DFT results

formula  symmetry  system  theory  remark  result
monoclinic Sr2SiTe2S2  #11  calculated at 600 K  r2SCAN+rVV10  -  phonon thermal conductivity along the a axis 0.60 W/mK; b-axis lattice thermal conductivity 0.63 W/mK; lattice thermal conductivity along the c axis 0.59 W/mK
orthorhombic Ba2ZnHfS5  #36  -  r2SCAN and r2SCAN+rVV10  signs depend on the cell's orientation  ionic contribution to the Pockels coefficient r51 1.22 pm/V; ionic contribution to the Pockels coefficient r13 0.86 pm/V; ionic contribution to the Pockels coefficient r33 -0.32 pm/V; ionic contribution to the Pockels coefficient r23 -0.22 pm/V; ionic contribution to the Pockels coefficient r42 0.37 pm/V
TlV3O8  P21/m  at 300 K  r²SCAN  -  50% quantile of the κL-weighted phonon frequency distribution for a 100 nm grain size 133 cm-1; 90% quantile of the κL-weighted phonon frequency distribution for a 100 nm grain size 513 cm-1
hexagonal BaSnGe3O9  #188  -  r²SCAN  -  piezoelectric stress coefficient e33 maximized over crystal orientation 0.05 C/m²; largest longitudinal piezoelectric charge coefficient 0.6 pC/N; max. piezo charge constant d (shear mode) 1.1 pC/N; magnitude of the piezoelectric charge constant under hydrostatic pressure 0.0 pC/N; maximum longitudinal piezoelectric voltage coefficient 7.9 mV m/N; maximum thickness-mode electromechanical coupling coefficient k_t² 0.0 %